Computed values

HSE06 gives an O vacancy with added 2 H near the interface of amorphous Al2O3 on amorphous SiO2 (1.7 Å into the amorphous SiO2 from interface 1) (remark: one site in one model; one charge is only metastable; this method missed its lab check) a +2/+1 CTL referenced to the VBM of amorphous Al2O3 of 5.55 eV.